| compound | symmetry | system | theory | remark | result |
|---|---|---|---|---|---|
| ZnInGaO4 | R3m | As on Zn's site, ordered model, charge +1, no free-carrier scattering, averaged over directions | r2SCAN + T-matrix and Boltzmann transport | this method missed its lab check on dopants that give free carriers; the defect's scattering is probably a little low; the real, disordered material conducts heat much less well | defect concentration giving Δκ<sub>L</sub>/κ<sub>L</sub>,0 = −10% at 300 K 1.8e+19 cm⁻³; defect concentration giving Δκ<sub>L</sub>/κ<sub>L</sub>,0 = −50% at 300 K 3.9e+20 cm⁻³ |
| the gas-phase dissociative ionization e⁻ + PO2(OH) → PO2⁺ + OH + 2 e⁻ | - | - | ωB97M-V//ωB97X-D3(BJ) | not checked against measurements | reaction threshold energy from thermochemistry at 0 K 15.34 eV |
| gaseous GeFI2⁻ | - | singlet, anion of: fluorodiiodogermyl radical | ωB97X-D3(BJ) | - | ZPE correction 0.084 eV |
| HfF<sub>4</sub>(100) | - | reaction HfBr3* + F* → Hf vacancy + HfFBr3(g) at a top Hf atom (originally bonded to 6 F), surface unit cell of 1.52 nm² | ωB97M-V//r2SCAN+rVV10 | not checked against measurements; a state may be metastable | E<sub>des</sub>(etch product) 3.05 eV |
| two-Si-backed N dangling-bond trap near the Si<sub>2</sub>N<sub>2</sub>O-on-Si(001) interface | - | 4.6 Å into the amorphous Si2N2O from interface 1, total charge 0, reaction: N-H + H′2 → N-H′ + HH′ | HSE06 | one path at one site in one model; not checked against measurements | E<sub>a</sub> (forward) 1.69 eV; activation energy of the reverse reaction 1.69 eV; reaction energy ΔE<sub>r</sub> (E<sub>FS</sub> − E<sub>IS</sub>) 0.00 eV |
| amorphous HfO<sub>2</sub> with 6.7 OH per 100 Å² of surface | - | reaction O-H* + HfI4 → O-HfI3* + HI at a full inhibitor layer of butylphosphonic acid (bound by BuPO3H2 + OH* → PC4H10O3* + H2O; 3.3 per nm²), less one molecule per cell,, 1.19 nm² surface unit cell | HSE06-D3(BJ)//r2SCAN+rVV10 | not checked against measurements; from a constrained structure, not a true saddle; one patch of a glass that a learned potential made; the products lie above the transition state | apparent barrier (transition state vs. separated reactants) -1.03 eV; TS energy on the inhibited surface relative to that on the uninhibited surface, each at its best site 1.58 eV |
| a-In–Ga–Zn–O with cation ratio In:Ga:Zn = 3:1:2 | - | In atom (bonded to 6 O at 2.03 to 2.52 Å), sample 3, generated by quenching, no defect introduced | HSE06 on r2SCAN geometries | such values missed their lab check, which had only other elements; a learned potential made the glass | C_Q(¹¹⁵In) -230 MHz |
| MgO | - | Mg vacancy next to a Mg vacancy, charge -2, spin 1, about D2h symmetry, nucleus: Mg with 6 O at 2.01 to 2.16 Å, 2.04 Å from the atom with the most spin, mean of 4 alike | HSE06 | - | ²⁵Mg nuclear quadrupole coupling constant -2.63 MHz; asymmetry parameter η 0.38; N↑ − N↓ in the atom's Voronoi cell 0.001 electrons; site-projected net spin of s character (PAW sphere) -0.001 electrons; d-projected spin magnetization within the atom's PAW sphere 0.001 electrons |
| amorphous In-Ga-Zn oxide (In:Ga:Zn = 4:2:3) | - | O atom (bonded to 1 In, 1 Ga and 2 Zn; to 1 In, 1 Ga and 1 Zn without the defect; 2.80 Å from the defect) at an O vacancy holding two H (charge 0; as two H on metals; the missing O was bonded to 2 In and 2 Ga; nearest metals Ga at 1.7 Å, Ga at 2.2 Å, In at 2.4 Å, In at 2.4 Å and Zn at 3.6 Å) | HSE06 on r2SCAN geometries | such values missed their lab check; a learned potential made the glass | NQCC C_Q for ¹⁷O 3.69 MHz |
| MoNi3 | Pmmn | with the a axis shorter than b | r2SCAN + spin-orbit coupling + Boltzmann transport | the same calculation in r2SCAN missed its lab check | electron-phonon resistivity at 673 K along [100] 115 uOhm cm; electron-phonon resistivity at 673 K along [010] 24.5 uOhm cm; ρ<sub>ph</sub> along the c axis at 673 K 152 uOhm cm; average electrical resistivity over crystal directions at 673 K, phonon scattering only 53.4 uOhm cm |
| (101) surface of α-cristobalite SiO<sub>2</sub> with a single-silanol density of 4.9 nm⁻² | - | C atom (in C2H6InO3; bonded to 3 H and O) of the adsorbed product of the step O-InMe2* + O3 → O-InMe(OOOMe)* (earlier: InMe3 binds at O-H and loses Me as CH4), adsorbed at a surface density of 0.61 × 10¹⁴ per cm² | r2SCAN on r2SCAN+rVV10 geometries | the product may have lower forms | Bader charge on C in the ground state 0.42 e; Bader charge of C with the core hole (hole charge included) -0.62 e; ΔN<sub>Bader</sub> of the adsorbate (core-hole state minus ground state, overestimates charge transfer) 0.07 |
| P on S's site in free-standing monolayer GeS (puckered) | - | - | dielectric-dependent range-separated hybrid r2SCAN | - | most stable charge state for E<sub>F</sub> at midgap -1 e; most positive stable charge state 1 e; lower end of the range of stable charges -1 e |